{"formula": "Al2ZnO4 spinel", "case": "Se_Zn defect, 12.5% Se substitution", "xc": "evGW0@r2SCAN", "theoretical widest band gap in the vicinity of the Fermi level [eV]": 4.872, "theoretical energy separation between the highest filled and lowest empty states [eV]": 4.872}
{"formula": "Ga2Al4Ti9", "sg": "Cm", "xc": "GGA-PBEsol", "calculated density [g/cm³]": 4.726, "mean NN distance [angstrom]": 2.659, "lattice parameter along the a axis [angstrom]": 7.689, "lattice parameter b [angstrom]": 13.34, "unit cell dimension c [angstrom]": 5.301, "cell angle beta (conventional cell) [°]": 118.8}
{"formula": "(100)-oriented HfBa2Se4 surface", "sg": "I4/mmm", "case": "5.1 Å thin film", "xc": "HSE", "theoretical E_g [eV]": 2.5}
{"formula": "GaMo2C MAX phase", "case": "vanadium incorporated on the Mo sublattice, 1/16 substitution", "xc": "r²SCAN", "ΔE_sub [eV]": -1.0}
{"formula": "InSc2Mg", "sg": "Fm-3m", "case": "neutral Mg_Sc defect, 32 atoms per supercell, pure elements as reference", "xc": "DFT-LDA", "remark": "doubtful: it includes the strain energy of another functional's geometry", "formation energy E_f [eV]": 0.5}
{"formula": "(100)-oriented Al2InNP2 surface", "sg": "Imm2", "case": "9.4 Å thin film", "xc": "HSE12s", "theoretical E_g (direct) [eV]": 2.118}
{"formula": "Sb2AsTe2", "sg": "C2/m", "xc": "r2SCAN+D3(BJ)", "average distance between each Te atom and its closest neighbour [angstrom]": 2.812}
{"formula": "(010)-oriented CrNa2F4 surface", "sg": "P2_1/c", "case": "18.7 Å thin film", "xc": "HSEsol", "maximum spin magnetic moment on a single atom [Bohr magnetons]": 3.720}
{"formula": "(110)-oriented L21 InNi2Zr surface", "case": "4.4 Å thin film", "xc": "vdW-DF-C09", "electronic density of states near the Fermi level (within about 0.2 eV) [states/eV per atom]": 1.101}
{"formula": "Hf2PSe2", "sg": "R-3m", "case": "Nb_Hf defect, 1/14 substitution", "xc": "rVV10", "electronic density of states near the Fermi level (within about 0.4 eV) [states/eV per atom]": 0.283}
{"formula": "(11-20)-oriented GaNi2Y surface", "sg": "R-3m", "case": "12.3 Å thin film", "xc": "PBEsol+DMFT", "largest persistent d-electron local moment in the paramagnet [Bohr magnetons]": 0.073, "largest equal-time local magnetic moment of any d shell [Bohr magnetons]": 0.985, "quasiparticle mass enhancement": 1.186}
{"formula": "(110)-oriented LuPo surface", "sg": "Fm-3m", "case": "6.5 Å thin film", "xc": "GGA-PBEsol", "remark": "doubtful", "electronic density of states near the Fermi level (within about 0.2 eV) [states/eV per atom]": 0.813}
{"formula": "AlIn3Sc3N7", "sg": "R3m", "case": "neutral Al_Sc defect (site 3 of 3), calculated in a cell of 42 atoms", "xc": "HSE", "theoretical widest band gap in the vicinity of the Fermi level [eV]": 2.238, "theoretical energy separation between the highest filled and lowest empty states [eV]": 2.238}
{"formula": "Zn2WTi3", "sg": "P4/mmm", "xc": "HSE", "electronic density of states near the Fermi level (within about 0.4 eV) [states/eV per atom]": 0.610}
{"formula": "In4N3As", "sg": "P3m1", "xc": "MS-B86bl", "theoretical energy separation between the highest filled and lowest empty states [eV]": 0.000}
{"formula": "Cu7Ni2", "sg": "P-62m", "case": "Pd_Cu defect (13-fold site), 4.76% Pd substitution", "xc": "GGA-PBEsol", "electronic density of states near the Fermi level (within about 0.4 eV) [states/eV per atom]": 0.697}